Calculated properties

With r2SCAN+rVV10, we obtain for perovskite SrZrO3 with 1 Y for Zr and 1 Ta for Zr in 8 formula units (lowest arrangement found, stress-free, space group P-1, pseudocubic axes a ≤ b ≤ c) (remark: not checked against measurements) a unit cell parameter a of 4.099 Å, a lattice constant b of 4.106 Å, a c-axis lattice constant of 4.113 Å, a Vf.u. of 69.21 Å3, a mean angle subtended at a shared anion by adjacent octahedral cations of 155.1 degrees and a largest departure of a unit-cell angle from 90° of 0.5 degrees.
Calculations on the removal of one surface atom as GeF2(g) on Ge(100)-(2×1) with mixed OH/H termination (one OH and one H on every dimer, all OH on a common side of the row) in which 1.6 OH/nm² have been swapped for F (surface area of 1.28 nm² per cell) with rev-vdW-DF2//r2SCAN+rVV10 (remark: not checked against measurements; an upper bound) yield a lowest-energy removal cost among the sites examined, any ligands taken off the surface of 2.61 eV.